Simulation summary

[HSE06] MnFrO6At in P312, no. 149 (remark: not the ground state; doubtful): calculated max. energy gap near E_F = 1.973 eV
[TASK] Cd2Si2PAs3 in C2, no. 5: calculated max. energy gap near E_F = 1.980 eV, calculated E_gap (HOMO-LUMO) = 1.980 eV
[DD-r²SCANH] H-type La2Si2O7, neutral Si-site vacancy (site 1 of 4), 44-atom cell: calculated max. energy gap near E_F = 3.468 eV, calculated E_gap (HOMO-LUMO) = 3.267 eV, net magnetic moment of the simulation cell (spin only) = 2 μB, highest spin moment of any atom = 0.721 μB
[HSE06] B3N2P in C222, no. 21, neutral N on the P site, 24-atom cell: calculated max. energy gap near E_F = 2.937 eV, calculated E_gap (HOMO-LUMO) = 2.937 eV
[HSE06] Zn3SbI3 in Pm, no. 6: calculated max. energy gap near E_F = 1.842 eV, calculated E_gap (HOMO-LUMO) = 1.842 eV
[BEEF-vdW] Ba3Fe3Si2TaO14 in P321, no. 150 (remark: not the ground state): calculated max. energy gap near E_F = 0.932 eV, calculated E_gap (HOMO-LUMO) = 0.932 eV
[HSE06] ordered GaAs0.25Sb0.75 in Cm, no. 8, neutral Ga-site vacancy (site 3 of 6), 32-atom cell: calculated max. energy gap near E_F = 0.362 eV, calculated E_gap (HOMO-LUMO) = 0.000 eV [lab value: undoped GaAs0.25Sb0.75 (alloy, F-43m): band gap 0.68 eV (polycrystal, 300 K, optical)]
[HSE12] RbGeF2Cl in P21/m, neutral Ar interstitial, 40-atom cell: calculated max. energy gap near E_F = 4.896 eV, calculated E_gap (HOMO-LUMO) = 4.896 eV
[vdW-DF-C09] ordered inverse spinel TiMg2O4, Ga incorporated on the Ti sublattice, 1 in 4: calculated max. energy gap near E_F = 3.209 eV, calculated E_gap (HOMO-LUMO) = 0.000 eV
[r2SCAN] PbCd3Se2Te2 in Pm, neutral Te-on-Cd antisite (site 3 of 3), 32-atom cell: calculated max. energy gap near E_F = 1.065 eV, calculated E_gap (HOMO-LUMO) = 1.065 eV
[HSE06] RhSbO4 in I4_1md, no. 109, neutral H in an interstitial position, 24-atom cell: calculated max. energy gap near E_F = 1.450 eV, calculated E_gap (HOMO-LUMO) = 0.000 eV
[HISS] AgMgCsS2 in Cmme, no. 67, neutral Mg-site vacancy, 30-atom cell: calculated max. energy gap near E_F = 2.942 eV, calculated E_gap (HOMO-LUMO) = 0.000 eV, highest spin moment of any atom = 0.432 μB
[WC] AlCuTe2 in I-42d, no. 122, In incorporated on the Al sublattice, 1 in 8: calculated max. energy gap near E_F = 1.019 eV, calculated E_gap (HOMO-LUMO) = 1.019 eV [lab value: undoped AlCuTe2 (I-42d): band gap 2.06 eV]
[HSE06] ZnAuCsSe2 in Cmme, no. 67: calculated max. energy gap near E_F = 2.737 eV, calculated E_gap (HOMO-LUMO) = 2.737 eV
[r2SCAN] MnPbNa2Cl6 in R3, no. 146, neutral Mn on the Cl site (site 2 of 2), 30-atom cell: calculated max. energy gap near E_F = 1.022 eV, calculated E_gap (HOMO-LUMO) = 0.998 eV
[HSE06] Ca4Al6O13 in I-43m, Ti substituting for Al, 1 in 12: calculated max. energy gap near E_F = 4.114 eV, calculated E_gap (HOMO-LUMO) = 1.395 eV, net magnetic moment of the simulation cell (spin only) = 1 μB, highest spin moment of any atom = 0.877 μB
[rev-vdW-DF2] Mo4SSe5Te2 in P3m1, no. 156: calculated max. energy gap near E_F = 0.385 eV, calculated E_gap (HOMO-LUMO) = 0.385 eV
[B3PW91] beta-Ge3N4, Ni incorporated on the Ge sublattice, 4.17% Ni (remark: doubtful): calculated max. energy gap near E_F = 1.215 eV
[HSE06] Pt3MnO8, 2D slab: calculated max. energy gap near E_F = 2.891 eV, calculated E_gap (HOMO-LUMO) = 2.891 eV, highest spin moment of any atom = 2.902 μB
[LDA] CdPbSe2 in R3m, no. 160, neutral Pb-site vacancy, 28-atom cell: calculated max. energy gap near E_F = 1.121 eV, calculated E_gap (HOMO-LUMO) = 0.000 eV
[PBEsol] Ge3Si2 in Imm2, Sn substituting for Si (site 2 of 4), 1 in 20: calculated max. energy gap near E_F = 0.262 eV, calculated E_gap (HOMO-LUMO) = 0.262 eV [lab value: Si0.4Ge0.6 (alloy, amorphous): optical gap 1.41 eV (film, hydrogenated alloy)]
[HSE06] ordered In0.75Al0.25N in Pmn2_1, no. 31, neutral N-site vacancy (site 2 of 4), 32-atom cell: calculated max. energy gap near E_F = 1.657 eV, calculated E_gap (HOMO-LUMO) = 0.000 eV
[revPBE0] Zn4HgMgS6 in P3m1, no. 156, neutral Mg on the Zn site (site 4 of 4), 36-atom cell: calculated max. energy gap near E_F = 2.932 eV, calculated E_gap (HOMO-LUMO) = 2.932 eV
[PBEsol] BaNCOI in Pnma, P substituting for C, 1 in 8: calculated max. energy gap near E_F = 1.844 eV, calculated E_gap (HOMO-LUMO) = 0.316 eV